Q: What does r2SCAN meta-GGA give for tetragonal Al2 La1 Zn2 in I4/mmm?
A: The ρ is 5.43 g/cm3, the energy relative to competing phases is -53 meV/atom and the D(E$_{F}$) is 0.31 per eV per atom.